DFT results

crystal & system & functional & remark & std. dev. of the 0/-1 charge transition level (above VBM, over sites) [eV] \\
\hline
a-Si$_{0.4}$N$_{0.4}$O$_{0.2}$ & substitutional Gd on the Si site (Gd$_\text{Si}$) & HSE06 & this method failed its lab check in oxides; a learned potential made the glass & 0.13 \\
amorphous InGaZnO4 & As on Ga's site & HSE06 & this method failed its lab check; a learned potential made the glass; only 3 of 6 sites gave a value; often metastable & 0.25 \\